{"formula": "AgHg2AlSe4", "sg": "I-42m, No. 121", "case": "(100) face, 6.0 Å thick film", "xc": "DFT-PBEsol", "ionization potential (IP) [eV]": 5.9}